According to transition-state theory on ωB97M-V//r2SCAN+rVV10, the reaction Ru(tmm)(CO)3 → Ru(tmm)(CO)2* + CO (Ru(tmm)(CO)3 = tricarbonyl(trimethylenemethane)ruthenium) on OH-terminated amorphous HfO₂ (6.7 OH nm⁻²) (in-plane cell area 1.19 nm², pressure of the gas 10 Pa) (remark: r2SCAN+rVV10 missed its lab check on sticking probabilities; one patch of a glass that a learned potential made; with estimated vibrations) has a log10 of the net rate per site in s⁻¹, ignoring competing reactions (150 °C) of -9.6, a log10 of the net rate per site in s⁻¹, ignoring competing reactions (250 °C) of -7.9, a log10 of the net rate per site in s⁻¹, ignoring competing reactions (350 °C) of -6.7 and a log10 of the net rate per site in s⁻¹, ignoring competing reactions (450 °C) of -5.8. According to transition-state theory on rev-vdW-DF2//r2SCAN+rVV10, the reaction [C6H4S]H* + RuO4 → [C6H4S]ORuO2(OH)* at a full inhibitor layer of benzenethiol (bound by PhSH + NH2* → C6H5S* + NH3; 3.4 per nm²) on amorphous Si3N4 with 4.3 NH2 and 4.3 NH per nm² (1.16 nm² cell, gas at 10 Pa) (remark: not checked against measurements; its edge-sharing tetrahedra may be unusually reactive; one patch of a glass that a learned potential made; the slab has a lower form; with estimated vibrations) has a log10 of the net rate per site in s⁻¹, ignoring competing reactions (150 °C) of -4.4, a log10 of the net rate per site in s⁻¹, ignoring competing reactions (250 °C) of -3.5 and a log10 of the net rate per site in s⁻¹, ignoring competing reactions (350 °C) of -3.1. According to transition-state theory on rev-vdW-DF2//r2SCAN+rVV10, the reaction C2H6ClOSi* + H* → C2H7ClOSi at a full inhibitor layer of dichlorodimethylsilane (bound by SiMe2Cl2 + H* → SiC2H6Cl* + HCl; 3.6 per nm²) on OH-terminated amorphous Al₂O₃ (7.2 OH nm⁻²) (simulation cell cross-section 1.11 nm²) (remark: r2SCAN+rVV10 missed its lab check on layers' densities and losses; one patch of a glass that a learned potential made; the loss may only thin the layer; the slab has a lower form) has a log10 of the net rate per site in s⁻¹, ignoring competing reactions (150 °C) of 6.7, a log10 of the net rate per site in s⁻¹, ignoring competing reactions (250 °C) of 8.0, a log10 of the net rate per site in s⁻¹, ignoring competing reactions (350 °C) of 8.8 and a log10 of the net rate per site in s⁻¹, ignoring competing reactions (450 °C) of 9.4. According to transition-state theory on r2SCAN+rVV10, the reaction [C4H9S]* + HfCl4 → Cl* + [C4H9S]HfCl3 at a full inhibitor layer of butanethiol (bound by BuSH + OH* → C4H9S* + H2O; 2.7 per nm²) on OH-terminated amorphous TiO₂ (4.1 OH nm⁻²) (in-plane cell area 1.46 nm², pressure of the gas 10 Pa) (remark: not checked against measurements; in the adsorbed product the ligand only bridges to the surface; no saddle was found; one patch of a glass that a learned potential made; the product can fall back, so it assumes a further step that takes 1 s; the products lie above the transition state; with estimated vibrations) has a log10 of the net rate per site in s⁻¹, ignoring competing reactions (150 °C) of -8.0, a log10 of the net rate per site in s⁻¹, ignoring competing reactions (250 °C) of -4.1 and a log10 of the net rate per site in s⁻¹, ignoring competing reactions (350 °C) of -0.2. At the transition-state theory on rev-vdW-DF2//r2SCAN+rVV10 level, the reaction Ru(dmbd)(CO)3 → Ru(dmbd)(CO)2* + CO* (Ru(dmbd)(CO)3 = tricarbonyl(2,3-dimethylbutadiene)ruthenium) at a full inhibitor layer of acetic acid (bound by AcOH → C2H3O2* + ½ H2; 5.6 per nm²), less one molecule per cell, on bare TiN(100) surface (in-plane cell area 1.78 nm², pressure of the gas 10 Pa) (remark: not checked against measurements; its electronic state is in doubt; no saddle was found; the product can fall back, so it assumes a further step that takes 1 s; the products lie above the transition state; with estimated vibrations) shows a log10 of the net rate per site in s⁻¹, ignoring competing reactions (150 °C) of -20.2, a log10 of the net rate per site in s⁻¹, ignoring competing reactions (250 °C) of -19.5 and a log10 of the net rate per site in s⁻¹, ignoring competing reactions (350 °C) of -18.9. According to transition-state theory on r2SCAN+rVV10, the reaction [C2H5S]* + Mo(CO)6 → [C2H5S]Mo(CO)5* + CO at a full inhibitor layer of ethanethiol (bound by EtSH → C2H5S* + ½ H2; 5.9 per nm²) on Mo (110), bare (in-plane cell area 1.54 nm², pressure of the gas 10 Pa) (remark: not checked against measurements; from a constrained structure, not a true saddle; the final products' energy is unknown; with estimated vibrations) has a log10 of the net rate per site in s⁻¹, ignoring competing reactions (150 °C) of -49.1, a log10 of the net rate per site in s⁻¹, ignoring competing reactions (250 °C) of -40.4 and a log10 of the net rate per site in s⁻¹, ignoring competing reactions (350 °C) of -34.5. At the transition-state theory on optB88-vdW//r2SCAN+rVV10 level, the reaction O-H* + HfCl4 → O-HfCl3* + HCl at a full inhibitor layer of bis(dimethylamino)dimethylsilane (bound by SiMe2(NMe2)2 + H* → SiC4H12N* + C2H7N; 2.1 per nm²) on OH-terminated amorphous SiO₂ (4.1 OH nm⁻²) (in-plane cell area 1.45 nm², pressure of the gas 10 Pa) (remark: not checked against measurements; from a constrained structure, not a true saddle; one patch of a glass that a learned potential made; the slab has a lower form; the top may be a constrained point on the way into the layer; with estimated vibrations) shows a log10 of the net rate per site in s⁻¹, ignoring competing reactions (150 °C) of 4.1, a log10 of the net rate per site in s⁻¹, ignoring competing reactions (250 °C) of 3.7 and a log10 of the net rate per site in s⁻¹, ignoring competing reactions (350 °C) of 3.1. According to transition-state theory on optB88-vdW//r2SCAN+rVV10, the reaction Mo(MeCp)(CO)2(NO) → Mo(MeCp)(CO)(NO)* + CO* (Mo(MeCp)(CO)2(NO) = dicarbonyl(methylcyclopentadienyl)(nitrosyl)molybdenum) on bare Ru(0001) (1.01 nm² cell, gas at 10 Pa) (remark: r2SCAN+rVV10 missed its lab check on sticking probabilities; a structure isn't fully relaxed) has a log10 of the net rate per site in s⁻¹, ignoring competing reactions (150 °C) of 4.2, a log10 of the net rate per site in s⁻¹, ignoring competing reactions (250 °C) of 4.2, a log10 of the net rate per site in s⁻¹, ignoring competing reactions (350 °C) of 4.1 and a log10 of the net rate per site in s⁻¹, ignoring competing reactions (450 °C) of 4.0. At the transition-state theory on r2SCAN+rVV10 level, the reaction [C2H3O2]* + MoF6 → F* + [C2H3O2]MoF5* at a full inhibitor layer of acetic acid (bound by AcOH → C2H3O2* + ½ H2; 7.4 per nm²) on W (110), bare (in-plane cell area 1.48 nm², pressure of the gas 10 Pa) (remark: not checked against measurements; each molecule is taken to wait as the bound ion; the adsorbed precursor is ionized, so this holds only at about one per cell; with estimated vibrations) shows a log10 of the net rate per site in s⁻¹, ignoring competing reactions (250 °C) of -18.7, a log10 of the net rate per site in s⁻¹, ignoring competing reactions (400 °C) of -12.0 and a log10 of the net rate per site in s⁻¹, ignoring competing reactions (550 °C) of -9.2. At the transition-state theory on rev-vdW-DF2//r2SCAN+rVV10 level, the reaction Si-H* + SiH3Cl → Si-Cl* + SiH4 on H-terminated Si(110) (one H per top-layer Si atom) (in-plane cell area 1.25 nm², pressure of the gas 10 Pa) (remark: this method missed its lab check on sticking probabilities) shows a log10 of the net rate per site in s⁻¹, ignoring competing reactions (150 °C) of -18.1, a log10 of the net rate per site in s⁻¹, ignoring competing reactions (250 °C) of -14.5, a log10 of the net rate per site in s⁻¹, ignoring competing reactions (350 °C) of -12.0 and a log10 of the net rate per site in s⁻¹, ignoring competing reactions (450 °C) of -10.2. According to transition-state theory on rev-vdW-DF2//r2SCAN+rVV10, the reaction O-H* + Ru(dmbd)(CO)3 → O-Ru(CO)3(dmbd·H)* (Ru(dmbd)(CO)3 = tricarbonyl(2,3-dimethylbutadiene)ruthenium) on hydroxylated monoclinic ZrO₂(1̄11) with 4.5 bridging OH nm⁻² (in-plane cell area 1.33 nm², pressure of the gas 10 Pa) (remark: this method missed its lab check on sticking probabilities; a higher saddle may lie on the way; a lower path may exist; the product can fall back, so it assumes a further step that takes 1 s; with estimated vibrations) has a log10 of the net rate per site in s⁻¹, ignoring competing reactions (150 °C) of -13.8, a log10 of the net rate per site in s⁻¹, ignoring competing reactions (250 °C) of -14.1, a log10 of the net rate per site in s⁻¹, ignoring competing reactions (350 °C) of -14.4 and a log10 of the net rate per site in s⁻¹, ignoring competing reactions (450 °C) of -14.7. According to transition-state theory on optB88-vdW//r2SCAN+rVV10, the reaction Ru(tmm)(CO)3 → Ru(tmm)(CO)2* + CO (Ru(tmm)(CO)3 = tricarbonyl(trimethylenemethane)ruthenium) at a full inhibitor layer of butanethiol (bound by BuSH + OH* → C4H9S* + H2O; 3.1 per nm²) on OH-terminated amorphous Ta₂O₅ (4.7 OH nm⁻²) (in-plane cell area 1.27 nm², pressure of the gas 10 Pa) (remark: not checked against measurements; from a constrained structure, not a true saddle; one patch of a glass that a learned potential made; the slab has a lower form; with estimated vibrations) has a log10 of the net rate per site in s⁻¹, ignoring competing reactions (150 °C) of -12.0, a log10 of the net rate per site in s⁻¹, ignoring competing reactions (250 °C) of -9.9 and a log10 of the net rate per site in s⁻¹, ignoring competing reactions (350 °C) of -8.4. At the transition-state theory on optB88-vdW//r2SCAN+rVV10 level, the reaction HfCp(NMe2)3 → C11H22HfN3* + H* (by C-H scission; HfCp(NMe2)3 = (cyclopentadienyl)tris(dimethylamido)hafnium) at a full inhibitor layer of methanethiol (bound by MeSH → CH3S* + ½ H2; 6.1 per nm²) on Cu (111), bare (in-plane cell area 1.48 nm², pressure of the gas 10 Pa) (remark: not checked against measurements; assumes that the H is carried off; other bonds change too; the inhibitors move aside, over an unknown barrier; with estimated vibrations) shows a log10 of the net rate per site in s⁻¹, ignoring competing reactions (150 °C) of -17.4, a log10 of the net rate per site in s⁻¹, ignoring competing reactions (250 °C) of -14.6 and a log10 of the net rate per site in s⁻¹, ignoring competing reactions (350 °C) of -12.6.